First-principles data

We ran r²SCAN+SOC on Ti4Nb4SeS3 (I4mm) and found that its average DOS within approximately ±0.4 eV of the Fermi level is 0.585 states/eV per atom.
When Pb₃Cl₃IBr₂ (No. 146) is calculated with HSE06 (remark: doubtful: it includes the strain energy of another functional's geometry), the ΔE_mix vs. P3m1 PbClI and P3m1 PbClBr is 1.069 meV atom⁻¹.
When Pd₂InAl (No. 123) is calculated with LAK, the ΔE_f is -0.6 eV/atom.
We ran PBEsol on SrRuP (P4/nmm) (-0.8% biaxial strain in the (001) plane) and found that its average DOS within approximately ±0.2 eV of the Fermi level is 0.587 states/eV per atom, its energy relative to the unstrained structure is 1.677 meV atom⁻¹ and its ⟨σ_∥⟩ (tension positive) is -1.468 GPa.
When ZrSnO4 (I-4m2) (+1.6% biaxial strain in the (001) plane) is calculated with r2SCAN, the lattice strain perpendicular to the (001) planes is -1.825 %.
We ran PBEsol on HgZnS2 (P3m1) (remark: without LO-TO splitting) and found that its maximum zone-center phonon frequency (no LO-TO splitting) is 326 1/cm.
We ran evGW0@r²SCAN on cubic BAs (F-43m) (+2% uniaxial strain along [001]) and found that its calculated E_g is 1.8 eV. In the lab, unstrained BAs (zincblende, F-43m) shows a band gap of 1.82 eV.
When TlGaSSe (P63mc) is calculated with HSE06+D3(BJ) (remark: without LO-TO splitting), the maximum zone-center phonon frequency (no LO-TO splitting) is 309 1/cm.
We ran r²SCAN+D3(BJ) on VSSe (No. 156) (fixed HfSSe cell) and found that its ⟨d_NN⟩ is 2.519 angstrom and its average nearest-neighbor distance at the 6-coordinate V site is 2.531 angstrom.
When NbRhAu (No. 107) is calculated with r2SCAN, the ΔE_f is -0.4 eV/atom.
When H4NI (P4/nmm) is calculated with BEEF-vdW, the lowest Γ-point phonon frequency excluding acoustic modes (imaginary reported as negative) is 47.16 1/cm.
When MoCoRh₅Pb (No. 47) is calculated with r2SCAN, the lowest Γ-point phonon frequency excluding acoustic modes (imaginary reported as negative) is 95.09 1/cm.
We ran PET-OMat-S+D3(BJ) (machine-learned potential) on Ag₂GaAlS₄ (No. 82) (remark: without LO-TO splitting) and found that its maximum zone-center phonon frequency (no LO-TO splitting) is 437 1/cm.
When CsRbK₂Au₂Bi₂ (No. 6) is calculated with PBEsol (remark: doubtful), the direction-averaged optical dielectric constant is 8.888 and the n_∞ (orientational average) is 2.981.
When SiGe₃Cl₈ (No. 6) is calculated with rVV10, the bulk modulus B is 12 GPa.
When Ti₄AuInC₂ (No. 187) is calculated with r2SCAN (remark: doubtful), the resistivity ρ at 300 K is 61 μΩ-cm.